Computed values

formula  space group  method  remark  result
Zr4Pt2N  Fd-3m  r²SCAN  metallic, and in good metals electrons carry most of the heat  B/G 2.35; longitudinal acoustic velocity 5.24 km/s; transverse sound velocity 2.73 km/s; average sound velocity 3.05 km/s; θ_Debye 350 K; minimal lattice thermal conductivity (k_min) 0.88 W/(m K)
Rh7Si2Sr3  #166  r²SCAN  -  bare Drude plasma energy 2.89 eV; unscreened plasma energy (minimum over polarisation directions) 2.77 eV; lowest plasmon energy 10.91 eV; Q_LSP (−ε′/ε″) at 633 nm 0.55; opaque-surface solar absorptance α_sol 37 %; T_vis of a 10 nm film 30 %
Li5ThP3  Cmcm  HSE  -  calculated energy gap 0.6 eV
BaBiCaLaO6  #2  r2SCAN + spin-orbit coupling  -  valence-band spin-splitting energy 0.00 meV; spin-splitting parameter α of the valence band 0.00 eV Å; conduction-electron spin splitting 0.00 meV; linear spin-splitting coefficient of the conduction band 0.00 eV Å
CuGa5Te8  #111  r2SCAN+rVV10 shifted to the HSE06 gap  -  static index of refraction (electronic only) 3.17; ε_∞ 10.1; refractive index at 589 nm 3.61; birefringence Δn at long wavelengths 0.096; double refraction for 589 nm light 0.543; direct absorption onset at α = 1 μm⁻¹ 1.21 eV
perovskite O3RhSc  -  r²SCAN  -  Sc 3d orbital occupancy per atom 1.2; occupied Sc 3d band centre relative to the VBM -4.49 eV; Rh 4d orbital occupancy per atom 7.3; occupied Rh 4d band centre relative to the VBM -2.82 eV; O 2p orbital occupancy per atom 4.9; occupied O 2p band centre relative to the VBM -4.46 eV
Cu2RhY2  #12  r²SCAN  -  first-neighbor distance r(Cu–Cu) 2.49 angstrom; d_NN(Rh–Cu) 2.52 angstrom; d_NN(Y–Rh) 2.86 angstrom; d_NN(Y–Cu) 2.89 angstrom
As4In2SnZn  #121  r2SCAN+rVV10  -  d_NN(Zn–As) 2.47 angstrom; d_NN(In–As) 2.62 angstrom; d_NN(Sn–As) 2.62 angstrom
YScMg4Zn2  P-4m2  r²SCAN  -  Y 4d contribution to N(E_F) in states per eV per Y atom 0.84; Sc 3d contribution to N(E_F) in states per eV per Sc atom 0.92; Zn 3d contribution to N(E_F) in states per eV per Zn atom 0.010
Ce3Pm4YN8  R-3m  r²SCAN  -  net magnetisation (Pm-4f moments not included) 0.00 μB per formula unit
Br8CsH2Os  #2  r2SCAN+rVV10  -  elastic tensor component C24 -1.4 GPa; elastic tensor component C25 1.1 GPa; elastic tensor component C26 0.7 GPa; elastic tensor component C34 2.6 GPa; elastic tensor component C35 0.9 GPa; elastic tensor component C36 0.5 GPa
Ag3CdCl8  #12  r2SCAN+rVV10  -  mean atomic volume 24 A^3/atom
Cs3LiPu2S6  C2/m  HSE  -  calculated smallest direct band-gap energy E_g,dir 1.83 eV
HfIr2SrTi  #119  r²SCAN  -  absorption cross section per particle volume (C_abs/V) for a small sphere immersed in water, 400 to 700 nm 14 μm²/μm³; absorption cross section per particle volume (C_abs/V) for a small sphere immersed in water, 700 to 1350 nm 6.9 μm²/μm³
CaFe5O15Sr4  #83  r2SCAN+U  -  E_f -2.2 eV atom⁻¹
Bi2SbSc4Se  #10  r2SCAN+rVV10  -  optical reflectivity R at 450 nm 43 %; optical reflectivity R at 550 nm 41 %; optical reflectivity R at 633 nm 40 %; optical reflectivity R at 650 nm 40 %
AuBr7Rb2  #139  r2SCAN+rVV10 shifted to the HSE06 gap  -  static index of refraction (electronic only) 2.45; ε_∞ 6.02; refractive index at 589 nm 3.41; birefringence Δn at long wavelengths 0.259; double refraction for 589 nm light 0.122; direct absorption onset at α = 1 μm⁻¹ 1.96 eV
DyNiSb  #216  r²SCAN  -  E_f -1.0 eV atom⁻¹
CaIr2NbTi  #119  r²SCAN  -  Ti 3d orbital occupancy per atom 2.8; centroid of the occupied Ti 3d PDOS (E_F = 0) -2.20 eV; Nb 4d orbital occupancy per atom 4.4; centroid of the occupied Nb 4d PDOS (E_F = 0) -2.61 eV; Ir 5d orbital occupancy per atom 8.0; centroid of the occupied Ir 5d PDOS (E_F = 0) -3.33 eV
SrAu2SiSe4  I222  HSE  -  calculated energy gap 1.3 eV
Ba8O2Pt  #12  r2SCAN+rVV10  -  DOS at the Fermi level (SOC included) 0.62 per eV per atom
CrGa3Ni12  #123  r²SCAN  -  magnetic moment per atom 0.0 μ_B/atom
Br6PbRbTl  #149  r2SCAN+rVV10  -  m_e* (DOS) 0.96 m₀; CB effective density of states at 300 K 2.3e+19 cm^-3; energy offset of the second conduction band from the first 2.72 eV; effective mass of a hole (m*_h) 6.1 m₀; hole density-of-states effective mass 7.1 m₀; effective density of states in the valence band at 300 K 4.7e+20 cm^-3
STi3  #86  r²SCAN  -  average Bader volume of Ti 13.4 Å³; average Bader volume of S 19.1 Å³